Simulation summary

Calculations on ScMgTi2N (space group #123) with r2SCAN yield a reflectance (450 nm) of 44 %, a reflectance (550 nm) of 49 %, a reflectance (633 nm) of 52 % and a reflectance (650 nm) of 52 %.